Formula  Space group  Case  Method  Remark  Result
BeCd2S2Se  P3m1  -  HSE06 hybrid DFT  -  computed band gap 2.52 eV
As4BaFe4Rb  Cmmm, no. 65  no spin  r2SCAN meta-GGA  doubtful: it includes the strain energy of another functional's geometry  total energy with respect to the ferromagnetically initialised solution 168.0 meV per Fe atom
As2Cl2MnMo  Cm, no. 8  +1.6% biaxial strain in the (001) plane  rev-vdW-DF2  -  a-axis length 11.84 Å; lattice constant b 3.347 Å; c-axis lattice parameter 5.918 Å; crystal density 5.264 g/cm^3; ⟨dNN⟩ 2.455 Å; minimum distance from As to its nearest neighbors 2.396 Å
GeS2Se2Sn  -  2D sheet, -1.2% biaxial strain in its plane  DFT (PBEsol)  without LO-TO splitting  highest Γ-point phonon frequency 354 1/cm
Si4WZr  P2, no. 3  -  DFT (PBEsol)  -  volume per atom 14.6 Å³ per atom
Hg3NaO2  Pmma, no. 51  -  PBE+D3(BJ)  -  crystal density 9.254 g/cm^3; ⟨dNN⟩ 2.202 Å; a-axis length 6.670 Å; average Na-site bond length (2 nearest neighbors) 2.269 Å
B5InP6  Amm2, no. 38  -  DFT-LDA  doubtful: it includes the strain energy of another functional's geometry  formation energy from the elements 0.34 eV/atom
Hg4S3Se  P-43m, no. 215  -  DFT-LDA  -  computed band gap 0.00 eV